DFT results

Within r2SCAN+rVV10, the reaction CH3* → CH2* + H* (decomposition of an adsorbed fragment; the group's H moves to a surface Si atom that is two bonds from its site) at two neighbouring atoms of a step's edge (Si-CH3 and bare Si) on bilayer-stepped 4H-SiC(000-1), otherwise H-saturated (2.62 nm² cell) is found to have a length of the new H-Si bond in the product of 1.50 Å.